Computed values

isolated neutral Ni–Mo atom pair, energies in the center-of-mass system, collision at zero impact parameter, lowest state found / scalar-relativistic MP2 (remark: not checked against measurements; less sure, as one determinant describes the pair poorly; far from CCSD(T), as second order isn't enough) / distance of closest approach at 1 eV 1.622 Å / distance of closest approach at 3 eV 1.547 Å / distance of closest approach at 30 eV 1.236 Å
isolated neutral H–Pb atom pair, energies in the center-of-mass system, collision at zero impact parameter, lowest state found / scalar-relativistic LDA (remark: not checked against measurements; lacks spin-orbit coupling, which matters here) / distance of closest approach at 1 eV 1.256 Å / distance of closest approach at 3 eV 1.175 Å / distance of closest approach at 10 eV 1.009 Å / distance of closest approach at 30 eV 0.801 Å / distance of closest approach at 100 eV 0.566 Å
isolated neutral Si–Ar atom pair, energies in the center-of-mass system, collision at zero impact parameter, lowest state found / scalar-relativistic Hartree-Fock (remark: not checked against measurements) / distance of closest approach at 1 eV 2.241 Å / distance of closest approach at 3 eV 1.876 Å / distance of closest approach at 10 eV 1.532 Å / distance of closest approach at 30 eV 1.252 Å / distance of closest approach at 100 eV 0.948 Å / distance of closest approach at 300 eV 0.654 Å
isolated neutral Fe–Lu atom pair, energies in the center-of-mass system, collision at zero impact parameter, lowest state found / scalar-relativistic PBE0 (remark: not checked against measurements) / distance of closest approach at 1000 eV 0.629 Å / distance of closest approach at 3000 eV 0.4561 Å
an isolated pair of neutral Tc and Au atoms, lowest electronic state found, head-on collision, by centre-of-mass energy / scalar-relativistic LDA (remark: not checked against measurements) / distance of closest approach at 1 eV 1.894 Å / distance of closest approach at 3 eV 1.818 Å / distance of closest approach at 10 eV 1.661 Å / distance of closest approach at 30 eV 1.452 Å / distance of closest approach at 100 eV 1.197 Å / distance of closest approach at 300 eV 0.967 Å
an isolated pair of neutral Ni and Tc atoms, lowest electronic state found, head-on collision, by centre-of-mass energy / scalar-relativistic LDA (remark: not checked against measurements) / distance of closest approach at 1000 eV 0.602 Å / distance of closest approach at 3000 eV 0.4261 Å
isolated neutral Cu–Ta atom pair, energies in the center-of-mass system, collision at zero impact parameter, lowest state found / scalar-relativistic MP2 (remark: not checked against measurements; lacks spin-orbit coupling, which matters here) / distance of closest approach at 1 eV 1.843 Å / distance of closest approach at 3 eV 1.726 Å / distance of closest approach at 10 eV 1.524 Å
an isolated pair of neutral S and Os atoms, lowest electronic state found, head-on collision, by centre-of-mass energy / scalar-relativistic Hartree-Fock (remark: not checked against measurements) / distance of closest approach at 300 eV 0.824 Å / distance of closest approach at 1000 eV 0.587 Å / distance of closest approach at 3000 eV 0.4141 Å
isolated neutral Os–Bi atom pair, energies in the center-of-mass system, collision at zero impact parameter, lowest state found / scalar-relativistic ωB97M-V (remark: not checked against measurements) / distance of closest approach at 300 eV 1.051 Å / distance of closest approach at 1000 eV 0.797 Å / distance of closest approach at 3000 eV 0.599 Å
isolated neutral Ni–Hf atom pair, energies in the center-of-mass system, collision at zero impact parameter, lowest state found / scalar-relativistic Hartree-Fock (remark: not checked against measurements; lacks spin-orbit coupling, which matters here) / distance of closest approach at 10 eV 1.615 Å / distance of closest approach at 30 eV 1.315 Å / distance of closest approach at 100 eV 1.058 Å
isolated neutral As–Nb atom pair, energies in the center-of-mass system, collision at zero impact parameter, lowest state found / scalar-relativistic Hartree-Fock (remark: not checked against measurements) / distance of closest approach at 1000 eV 0.620 Å / distance of closest approach at 3000 eV 0.4435 Å
isolated neutral Ga–Cs atom pair, energies in the center-of-mass system, collision at zero impact parameter, lowest state found / scalar-relativistic PBE0 (remark: not checked against measurements) / distance of closest approach at 1 eV 2.365 Å / distance of closest approach at 3 eV 2.130 Å / distance of closest approach at 10 eV 1.801 Å / distance of closest approach at 30 eV 1.488 Å / distance of closest approach at 100 eV 1.158 Å / distance of closest approach at 300 eV 0.901 Å
isolated neutral Cr–Fe atom pair, energies in the center-of-mass system, collision at zero impact parameter, lowest state found / scalar-relativistic LDA (remark: not checked against measurements) / distance of closest approach at 1000 eV 0.509 Å / distance of closest approach at 3000 eV 0.3494 Å
isolated neutral P–Ge atom pair, energies in the center-of-mass system, collision at zero impact parameter, lowest state found / scalar-relativistic MP2 (remark: not checked against measurements) / distance of closest approach at 1 eV 1.616 Å / distance of closest approach at 3 eV 1.550 Å / distance of closest approach at 10 eV 1.407 Å / distance of closest approach at 30 eV 1.203 Å / distance of closest approach at 100 eV 0.927 Å / distance of closest approach at 300 eV 0.702 Å
isolated neutral Ne–Ca atom pair, energies in the center-of-mass system, collision at zero impact parameter, lowest state found / scalar-relativistic ωB97M-V (remark: not checked against measurements) / distance of closest approach at 1 eV 1.996 Å / distance of closest approach at 3 eV 1.702 Å / distance of closest approach at 10 eV 1.413 Å / distance of closest approach at 30 eV 1.137 Å / distance of closest approach at 100 eV 0.816 Å / distance of closest approach at 300 eV 0.593 Å
isolated neutral Br–In atom pair, energies in the center-of-mass system, collision at zero impact parameter, lowest state found / scalar-relativistic LDA (remark: not checked against measurements) / distance of closest approach at 1 eV 1.841 Å / distance of closest approach at 3 eV 1.776 Å / distance of closest approach at 10 eV 1.629 Å / distance of closest approach at 30 eV 1.418 Å / distance of closest approach at 100 eV 1.145 Å / distance of closest approach at 300 eV 0.909 Å